First-principles data

## α-Al2O3(0001), hydroxylated, 15.3 bridging OH groups/nm², reaction O-H* + GaEt3 → O-GaEt2* + C2H6 (first ligand exchange), 1.37 nm² surface cell
HSE06-D3(BJ)//r2SCAN+rVV10 results
remark: not checked against measurements
ΔE_ads before reaction (negative if bound): -1.35 eV
energy of reaction between isolated reactants and isolated products: -1.67 eV
best-site reaction energy including product desorption, from separated reactants to separated products (best of the sites found): -1.75 eV
reaction energy ΔE, separated reactants → adsorbed products (before desorption): -2.02 eV
desorption energy of the gaseous product: 0.35 eV

## Si(111) with one H on each top Si atom, etch step (*Si)SiCl3 + Cl2(g) → *SiCl + SiCl4(g) (Cl2 breaking the last Si-Si back bond), 1.15 nm² surface cell
RPBE//r2SCAN+rVV10 results
remark: not checked against measurements
adsorption energy of the reactant in the initial state, negative when bound: 0.23 eV
E_rxn, isolated reactants to isolated products: -3.42 eV
reaction energy before product desorption, relative to the separated reactants: -3.34 eV
product desorption energy: -0.08 eV

## H-covered Si(001)-2×1, reaction GeCl2(g) + H* → GeHCl2* (insertion in a surface bond) at a surface Ge atom next to Ge, 2.36 nm² cell
HSE06-D3(BJ)//r2SCAN+rVV10 with a ωB97M-V cluster correction results
remark: not checked against measurements
pre-reaction adsorption energy (negative = energetically favorable): -0.61 eV
energy of reaction from isolated reactants to product: -1.08 eV

## hydroxylated α-cristobalite SiO2(101) with 4.9 single silanols per nm², reaction O-HfCl3* + N2H4 → O-HfCl2(NHNH2)* + HCl (co-reactant's ligand exchange; following O-H* + HfCl4 → O-HfCl3* + HCl; the grafted Hf is bonded to one O and one OH of the surface), 1.63 nm² surface cell
r2SCAN+rVV10 results
remark: not checked against measurements
ΔE_ads before reaction (negative if bound): -1.46 eV
energy of reaction between isolated reactants and isolated products: 0.54 eV
best-site reaction energy including product desorption, from separated reactants to separated products (best of the sites found): 0.31 eV
reaction energy ΔE, separated reactants → adsorbed products (before desorption): 0.19 eV
desorption energy of the gaseous product: 0.35 eV

## hydroxylated monoclinic HfO2(001) surface with a bridging OH density of 7.6 nm⁻², reaction O-Hf(NEtMe)3* + H2O → O-Hf(NEtMe)2(OH)* + HNEtMe (co-reactant's ligand exchange; following O-H* + Hf(NEtMe)4 → O-Hf(NEtMe)3* + HNEtMe; the grafted Hf is bonded to two O and one OH of the surface), 1.06 nm² surface cell
RPBE//r2SCAN+rVV10 results
remark: not checked against measurements
ΔE_ads before reaction (negative if bound): -0.26 eV
energy of reaction between isolated reactants and isolated products: -0.76 eV
best-site reaction energy including product desorption, from separated reactants to separated products (best of the sites found): -2.13 eV
reaction energy ΔE, separated reactants → adsorbed products (before desorption): 0.08 eV
desorption energy of the gaseous product: -0.84 eV

## H-covered 4H-SiC(000-1) with bilayer steps, reaction AlCH3(g) + H* → AlH(CH3)* (insertion in a surface bond) at a surface Si atom at a step's edge, 2.62 nm² cell
HSE06-D3(BJ)//r2SCAN+rVV10 results
remark: not checked against measurements
ΔE_ads before reaction (negative if bound): -0.66 eV
energy of the product relative to the separated reactants: -1.38 eV

## bare MgO(100), ligand transfer O* + SOCl2 → O-SOCl* + Cl*, which hands Cl to a top Mg atom (originally bonded to 5 O), 1.41 nm² cell
rev-vdW-DF2//r2SCAN+rVV10 results
remark: not checked against measurements
adsorption energy of the reactant in the initial state, negative when bound: -1.55 eV
reaction energy ΔE = E(product) − E(separated reactants), most favorable site found: -1.15 eV

## clean Ge(001) 2×1, reaction SiH3CH3(g) → SiH2CH3* + H* (dissociative adsorption) at the two atoms of one dimer (bare Ge and bare Ge), 2.56 nm² surface cell
r2SCAN+rVV10 results
remark: not checked against measurements
ΔE_ads before reaction (negative if bound): -0.50 eV
energy of the product relative to the separated reactants: -1.61 eV

## β-Si3N4(0001) with 6.0 NH2 and 6.0 NH per nm², reaction N-SiH2I* + H → N-SiHI* + H2 (hydrogen abstraction by a radical; following N-H* + SiH2I2 → N-SiH2I* + HI; the grafted Si is bonded to one NH of the surface), 1.50 nm² cell
rev-vdW-DF2//r2SCAN+rVV10 results
remark: not checked against measurements; no other adsorption site was searched
pre-reaction adsorption energy (negative = energetically favorable): -0.11 eV

## adsorbate-free CoSi2 (111) facet ending in a Si–Co–Si sandwich, etch step SF6(g) → 3 F (each on 1 Si) + SF3 (near the surface, with no covalent bond to it), where the SF3 is held as a cation (SF6 breaking its S-F bond), 1.10 nm² surface cell
rev-vdW-DF2//r2SCAN+rVV10 results
remark: not checked against measurements
adsorption energy of the reactant in the initial state, negative when bound: -0.17 eV
E(product) − E(separated reactants): -4.27 eV

## clean niobium (110) surface, reaction MoCl5 → MoCl4* + Cl* (dissociative adsorption), 1.23 nm² surface cell
RPBE//r2SCAN+rVV10 results
remark: not checked against measurements
ΔE_ads before reaction (negative if bound): -5.81 eV
E_rxn at the most stable site found (product vs. separated reactants): -6.69 eV

## β-ZrF4(100), ligand transfer F* + BCl3 → Cl* + BFCl2, which hands Cl to a top Zr atom (originally bonded to 6 F; already with 2 Cl in place of as many F), 1.54 nm² cell
HSE06-D3(BJ)//r2SCAN+rVV10 results
remark: not checked against measurements
adsorption energy of the reactant in the initial state, negative when bound: -0.48 eV
reaction energy before product desorption, relative to the separated reactants: 0.33 eV